{"compound": "ordered Zr0.5Ti0.5O2", "space_group": "Cm, monoclinic", "system": "-2.4% equibiaxial strain in (010)", "method": "PET-MAD-S 1.6 (machine-learned potential)", "E(ε) − E(0) [meV per atom]": 15.44, "mean biaxial stress (tension positive) [GPa]": -7.869}